First-principles data

compound	symmetry	case	method	remark	result	experiment
SrCaS2	R-3m	-	r²SCAN	-	volume 25 Å³/atom	-
Ba2LaV2O7	I4/mmm	-	r²SCAN	-	shear modulus 70 GPa; Young's modulus 181 GPa	-
GeO2	I4/m	-	r²SCAN	-	formation energy -1.8 eV/atom	GeO2 (phase not stated): formation enthalpy = -2 eV/atom (298 K)
Ni16Ag3Sn3As7	R3m	-	r²SCAN	-	bulk modulus 148 GPa	-
CsTbS2	P6_3/mmc	(10-11) surface plane	r2SCAN+rVV10	-	surface energy 0.7 J/m2	-
NiGa4N5	P-4m2	(001) surface plane	r²SCAN	-	work function 5.0 eV	-
AlWO4	C2/m	(20-1) surface plane, slab: large	the study of adsorption in HSE06 (starting from r2SCAN's structures)	-	adsorption energy of CO by HSE06 -0.51 eV	-
La3NiAlO7	P6_3	-	HSE06	-	calculated least direct gap 4.58 eV	-
Sc2TeI4	C2/m	-	r2SCAN+rVV10	-	formation energy -1.4 eV/atom	-
Ge2WO2F6	Pc	-	r2SCAN+rVV10	-	shear modulus 15 GPa; Young's modulus 36 GPa	-
MnP-type MoAs	Pnma	-	r2SCAN+rVV10	-	shear modulus 90 GPa; Young's modulus 233 GPa	-
In3AlS6	R3	-	r²SCAN	-	electronic permittivity by r2SCAN 7.60	-
GdAg7CdSn3Te4Se8	P1	-	r²SCAN	-	volume 29 Å³/atom	-
Pb2HfO6	Pbcn	-	HSE06	-	calculated least direct gap 2.19 eV; calculated band gap with spin-orbit coupling 2.20 eV; density 9.71 g/cm³; energy above competing phases 23 meV/atom	-
Tb4O4(O2)Cl2	C2/m	-	HSE06	4f levels left out	calculated least direct gap 5.78 eV; calculated band gap with spin-orbit coupling 5.50 eV	-
Lu12Zr11PO41N	Cm	(310) surface	r²SCAN	-	surface energy 1.3 J/m2	-